Calculated properties

Crystal  Case  Theory  Remark  Result
amorphous InGaZnO4 of low density (5.24 g/cm³)  H atom (neighbours In at 1.79 Å (which has 4 O), In at 2.14 Å (5 O); nearest O at 2.62 and 2.77 Å) at an O vacancy holding two H (charge +1; as two H on metals; the missing O was bonded to 2 In and 2 Zn; nearest metals In at 2.0 Å, In at 2.2 Å, Zn at 2.2 Å, Zn at 2.3 Å and Ga at 3.4 Å)  r²SCAN  a learned potential made the glass; this form is never the stable one in HSE06  integrated s spin density within the atom's PAW sphere 0.001 electrons
the gas-phase ion-pair formation e⁻ + MeCN → CN⁻ + CH3⁺ + e⁻  parent molecule: acetonitrile  B2GP-PLYP-D3(BJ)//ωB97X-D3(BJ)  not checked against measurements  thermochemical threshold at 0 K 11.16 eV
ZrSi2(021) slab containing one Si_Zr antisite defect 4.3 Å from its Si-terminated surface  axes c < a < b  r²SCAN+rVV10 on rescaled rev-vdW-DF2 geometries  the same calculation in rev-vdW-DF2 missed its lab check on pure metals  substitution energy E_sub (Si on the Zr site, elemental solid reference states) 5.12 eV
bare RuAl(110) surface  intact adsorbed AlMe3, adsorption density 1.00 nm⁻²  r²SCAN on r²SCAN+rVV10 geometries  -  electron work function (EWF) with adsorbate 4.32 eV
aluminum arsenide  interstitial oxygen atom  DD-RSH-CAM  a lower state may be missing; this method missed its lab check  E(0/2-) - E_VBM 1.22 eV; E_CBM - E(0/2-) 1.02 eV
V_O near the a-Al2O3/a-InGa3Zn2O8 interface  1.2 Å into the amorphous Al2O3 from interface 1, total charge 0, reaction: the O vacancy + H2 → 2 H on its cations  HSE06 + transition-state theory with a kT/h prefactor  one path at one site in one model; the products have a lower arrangement; not checked against measurements  common logarithm of the zero-point-corrected back-reaction rate in s⁻¹ at 125 °C 2.3; common logarithm of the zero-point-corrected back-reaction rate in s⁻¹ at 400 °C 6.9
a Si dangling bond (backed by three O) near the interface of nitrided SiO2 on Si(001)  5.8 Å into the amorphous SiO2 from interface 1, total charge 0, reaction: Si• + H2 → Si-H + H  r²SCAN+rVV10  one path at one site in one model; the same calculation in HSE06 missed its lab check  forward energy barrier 0.38 eV; Ea,rev 0.20 eV; energy of reaction (final minus initial state) 0.18 eV
α-arsenic triselenide  gallium on the arsenic site, occupying the 4e lattice site, which has 3 selenium nearest neighbours at 2.42 Å on average, grown to best favour this defect, with gallium and arsenic chemical potentials of -1.39 eV and 0 eV measured from their elemental values  r²SCAN+rVV10 with HSE06 band edges  a lower state may be missing; not checked against measurements  ΔEf(q = -1) with the Fermi energy at the VBM 2.91 eV; ΔEf(q = -2) with the Fermi energy at the VBM 4.56 eV